DFT results

* bare tetragonal SrTiO3(001), SrO-ended, ordered monolayer of the sulfonic acid C12H26O3S (R-SO3H → RSO3* + H*, R = dodecyl, H* on a surface anion): BEEF-vdW on rev-vdW-DF2 geometries (remark: this kind of calculation missed its lab check) packing density with the lowest energy per molecule (out of 2.2, 3.3 and 4.95) 2.20 molecules/nm²
* bare rutile SnO2(110), ordered monolayer of the carboxylic acid C13H26O2 (R-COOH → RCOO* + H*, R = dodecyl, H* on a surface anion): r2SCAN+rVV10 on rev-vdW-DF2 geometries (remark: this kind of calculation missed its lab check; sensitive to the slab's thickness; at one density or more, not every molecule is bonded to the surface; at one density or more, protons moved, so the layer isn't quite the equation's product) packing density with the lowest energy per molecule (out of 2.33, 3.11 and 4.66) 2.33 molecules/nm²